## hexagonal Zr3NbSb2As2 (P-6m2, no. 187)
HSE06 results
calculated band gap: 0.0 eV

## monoclinic Ba2CaNbS6 (C2/m, no. 12)
optPBE-vdW results
electronic DOS in a window of about ±0.2 eV centered on the Fermi energy: 0.815 states/eV per atom

## triclinic CH3N3O2S (P-1, no. 2), pressurized to 1 GPa
rVV10 results
lowest optical-branch frequency at the BZ center (negative for an imaginary mode): 52.89 1/cm

## trigonal MoRuIrO6 (P3m1, no. 156), (0001) biaxial strain, ε = -1.2%
LDA results
electronic DOS in a window of about ±0.2 eV centered on the Fermi energy: 0.404 states/eV per atom
DOS spin polarization near EF: -27.00 %
largest local magnetic moment (spin contribution): 1.462 Bohr magnetons

## trigonal Cd2Zn4Se3Te3 (P3m1, no. 156)
M06-SX results
calculated band gap: 1.0 eV

## rhombohedral Co2Cu2Ni3 (R3m, no. 160)
EAM (force field) results
K0: 155 GPa

## NaBeBi (P4/nmm)
MS2 results
conduction-band effective mass: 0.32 mₑ

## orthorhombic Ta3Nb3W4Mo4 (Amm2, no. 38), Amm2 atomic arrangement with 50% mixed pairs
HSE06 results
calculated band gap: 0.0 eV